Computed values

PBEsol run on AlIn₅P₅As (P3m1) finished: V/N = 25.0 Å3/atom
PET-MAD-S 1.6 (machine-learned potential) run on CdZn₄Lu₆Si (Cmmm) finished: arithmetic mean of the Voigt and Reuss shear moduli = 31.77 GPa, polycrystalline Young's modulus (Hill) = 82.23 GPa, isotropic Poisson ratio (VRH) = 0.294, polycrystalline P-wave velocity = 3.392 km s⁻¹, transverse sound velocity v_t of the polycrystalline aggregate = 1.832 km s⁻¹, Debye temperature from elastic wave velocities = 219.9 K
r²SCAN run on In₂Al₄As₅Bi (P3m1), -0.75% isotropic strain within the (0001) plane finished: E_strained − E_unstrained = 1.344 meV per atom, average in-plane stress (tensile positive) = -1.097 GPa
r²SCAN+rVV10 run on AlSnGaNi₂ (P2₁/m) finished: DOS within ~0.4 eV of E_F = 0.230 states/eV per atom, ΔE relative to the P2/m configuration = 6.086 meV per atom
r²SCAN run on PtLa₂ (Pnma) finished: V/N = 28.9 Å3/atom
r²SCAN run on AgCo₂Hf₂ (P4/mbm) finished: c33 = 233.7 GPa, c44 = 72.12 GPa, isotropic Poisson ratio (VRH) = 0.321, polycrystalline P-wave velocity = 4.435 km s⁻¹, transverse sound velocity v_t of the polycrystalline aggregate = 2.279 km s⁻¹, Debye temperature from elastic wave velocities = 302.8 K
GFN1-xTB (tight binding) run on Ag7Cu (I4/mmm) finished: lowest q = 0 optical phonon frequency ν_opt (minus sign if imaginary) = 66.07 1/cm
r²SCAN run on CoMgO₂ (Pmmm) finished: largest local magnetic moment (spin contribution) = 2.532 μB
r²SCAN run on InLa₅Se₄ (I4/m) finished: V/N = 30.0 Å3/atom
PBEsol run on Fe2Co3Ge (P-3m1) finished: DOS within ~0.2 eV of E_F = 0.895 states/eV per atom, spin polarization ratio near the Fermi energy = -58.43 %, largest local magnetic moment (spin contribution) = 2.725 μB, E_MAE (easy axis > 0) = -0.021 meV per atom, K_MCA (> 0 for an easy axis) = -0.298 MJ/m³, orbital moment of the most magnetic element = 0.061 μB
PBEsol run on BaAl2ZrO6 (P21/c), -2.4% biaxial strain in the (001) plane finished: CBM effective mass = 0.81 m_0
vdW-DF2 run on NiCo₃MoSi₇ (Pmm2) (remark: doubtful: it includes the strain energy of another functional's geometry) finished: formation energy per atom = -0.01 eV/atom
PBEsol run on Ga₂PtSrSi (I4mm), at p = 10 GPa finished: DOS within ~0.2 eV of E_F = 0.367 states/eV per atom
PBEsol run on Ti₃Si₄C₇ (R3m) finished: formation energy per atom = -0.14 eV/atom
HSE06+D3 run on C₄H₆Cl₁₀Ge₄ (P-1), under uniaxial strain of -1% in the [010] direction finished: unit-cell edge length a = 6.398 Å, unit-cell edge length b = 8.469 Å, unit cell dimension c = 9.347 Å, crystal density = 2.356 g/cm3, mean nearest-neighbour (NN) spacing = 1.669 Å, shortest bond length from C to its first coordination sphere = 1.093 Å
RPA@r²SCAN run on ZnCsP (P-6m2) finished: formation energy per atom = -0.54 eV/atom
PBEsol run on MnPd8 (I4/mmm) finished: bulk modulus B_0 = 192 GPa
rev-vdW-DF2 run on PtVS₄ (Cm), moments aligned in the same direction finished: net magnetization = 0.16 Bohr magnetons per atom
vdW-DF3-opt1 run on N (P42/mnm) finished: CBM effective mass = 1.24 m_0
TM run on Ru₃WNbV (P4mm) finished: V/N = 14.6 Å3/atom
LDA run on AlZnZr₂ (Pmmm) finished: lowest q = 0 optical phonon frequency ν_opt (minus sign if imaginary) = 125.8 1/cm
PET-OMat-S (machine-learned potential) run on BiZrEr (P4/nmm) finished: lowest q = 0 optical phonon frequency ν_opt (minus sign if imaginary) = 53.35 1/cm
WC run on BiLi₃O₄ (I-42m) finished: CBM effective mass = 0.46 m_0
LDA run on SnAgRhTi (F-43m) finished: calculated band gap E_g = 0.00 eV